Calculated properties

| compound | case | method | remark | result |
|---|---|---|---|---|
| bare InP(110) | S atom (bonded to 2 H, and to In of the surface) of intact adsorbed H2S, coverage 0.68 per nm² | HSE06 ΔSCF on r²SCAN+rVV10 geometries | its lab check passed, but had no case like this | S 2p3/2 core-level binding energy (CLBE, from the surface's pre-adsorption vacuum level, aligned to one measured peak) 168.43 eV |
| hydroxylated α-Al₂O₃(0001) surface with 15.3 bridging OH groups per nm² | S atom (in a molecule with no bond to the surface; bonded to H and C; accepting an H bond from O, donating an H bond to O) of intact adsorbed HexSH, coverage 0.73 per nm² | PBEsol ΔSCF on r²SCAN+rVV10 geometries | its lab check passed, but had no case like this | S 2p3/2 core-level binding energy (CLBE, from the surface's pre-adsorption vacuum level, aligned to one measured peak) 167.57 eV |
| TiSi₂(001) (Strukturbericht C54, clean surface) | S atom (bonded to 2 O, and to Si of the surface) of intact adsorbed SO2, coverage 0.64 per nm² | r²SCAN ΔSCF on r²SCAN+rVV10 geometries | its lab check passed, but had no case like this; the thin slab distorts; the surface is metastable, as it has a lower form; at best metastable, as a reacted form is lower | binding energy of the S 2p3/2 photoemission line (zero at the Fermi level, calibrated using one measured line) 165.20 eV |
| hydroxylated m-HfO₂(1̄11) termination (per nm²: 2.3 terminal OH, 2.3 μ-OH, 2.3 H₂O) | S atom (bonded to H and C, and to Hf of the surface) of intact adsorbed EtSH, coverage 0.76 per nm² | HSE06 ΔSCF on r²SCAN+rVV10 geometries | its lab check passed, but had no case like this | S 2p3/2 core-level binding energy (CLBE, from the surface's pre-adsorption vacuum level, aligned to one measured peak) 168.77 eV |
| Ge(100)-(2×1), with one SH and one H on each dimer, and every SH on the same side of the row | surface S atom (bonded to Ge, and to Zn of the adsorbate; 0.1 Å below the adsorbate-free surface's top heavy atom) beside the adsorbed product of the step S-H* + ZnEt2 → S-ZnEt* + C2H6, coverage 0.78 per nm² | PBEsol ΔSCF on r²SCAN+rVV10 geometries | its lab check passed, but had no case like this; the product may have lower forms | S 2p3/2 core-level binding energy (CLBE, from the surface's pre-adsorption vacuum level, aligned to one measured peak) 166.12 eV |
| clean Co(0001) surface | S atom (bonded to H and C, and to 2 Co of the surface) of intact adsorbed PhSH, coverage 1.19 per nm² | RPBE ΔSCF on r²SCAN+rVV10 geometries | its lab check passed, but had no case like this; at best metastable, as a reacted form is lower | binding energy of the S 2p3/2 photoemission line (zero at the Fermi level, calibrated using one measured line) 163.94 eV |
| bare cubic TaN(100), distorted | S atom (bonded to 2 C, and to Ta of the surface) of intact adsorbed thiophene, coverage 0.65 per nm² | RPBE ΔSCF on r²SCAN+rVV10 geometries | its lab check passed, but had no case like this; the thin slab distorts; the surface is metastable, as it has a lower form; the slab is probably too thin, so it may be 0.4 eV off | binding energy of the S 2p3/2 photoemission line (zero at the Fermi level, calibrated using one measured line) 163.40 eV |
| clean Pd(111) surface | S atom (bonded to H and C, and to 2 Pd of the surface) of intact adsorbed EtSH, coverage 0.95 per nm² | RPBE ΔSCF on r²SCAN+rVV10 geometries | its lab check passed, but had no case like this | binding energy of the S 2p3/2 photoemission line (zero at the Fermi level, calibrated using one measured line) 163.65 eV |